We ran HSE06 on Na on In's site in bixbyite In2O3 (Ia-3) (C2-symmetric In site, neutral) and found that its Na–O distance to the 2 nearest O neighbors is 2.22 Å, its Na–O bond-stretching stiffness for each of the 2 O atoms closest to Na is 2.6 eV/Å², its sodium–oxygen separation for the 3rd to 4th closest neighbouring oxygen atoms is 2.24 Å, its spring constant for stretching between sodium and the 3rd to 4th closest oxygen atoms is 2.3 eV/Å², its Na–O distance (5th to 6th nearest O atoms) is 2.31 Å and its bond-stretching force constant k between Na and its 5th through 6th closest O atoms is 1.3 eV/Å².
We ran PBEsol on Na(i) in sapphire (Al2O3) (defect charge of +1) and found that its Na–O distance to the 6 nearest O neighbors is 2.04 Å, its Na–O bond-stretching stiffness for each of the 6 O atoms closest to Na is 6.8 eV/Å², its Na–Al distance to the 2 nearest Al neighbors is 2.21 Å and its Na–Al bond-stretching stiffness for each of the 2 Al atoms closest to Na is 7.4 eV/Å².
We ran r2SCAN on Na(Mg) in MgO (defect charge of -1) and found that its Na–O distance to the 6 nearest O neighbors is 2.21 Å and its Na–O bond-stretching stiffness for each of the 6 O atoms closest to Na is 2.8 eV/Å².